{"formula": "wet-chemical oxidation of the Si-H bond in a Si(SiH3)F2-H cluster representing silicon by aqueous HO2⁻", "case": "stepwise oxidation mechanism, 3 additional explicit waters, etchant concentration 1 mol/L", "xc": "ωB97M-V/SMD//B3LYP-D4", "remark": "this method missed its lab check; no saddle was found, so a constrained structure stands in for it", "electronic energy of the first transition state relative to the separated reactants (Si-O forms) [kJ/mol]": -26.0}
{"formula": "reaction SiH(OSiH3)(SiH3)-SiH3 + HF2⁻ (Si-Si cleavage, aqueous, Si native oxide cluster model)", "case": "associative pathway, 3 additional explicit waters, etchant concentration 1 mol/L", "xc": "ωB97M-V/SMD//B3LYP-D4", "remark": "this method missed its lab check; no saddle was found, so a constrained structure stands in for it", "electronic energy of the first transition state relative to the separated reactants (Si-F forms) [kJ/mol]": 17.4}